DFT results

the reaction Ru(CH2CHCHCH2)(CO)3* → Ru(CH2CHCHCH2)(CO)2* + CO* on Ru(0001)
functional: rev-vdW-DF2
remark: this method puts whole depositions too far uphill
ΔE_r (each adsorbed species calculated separately): 0.14 eV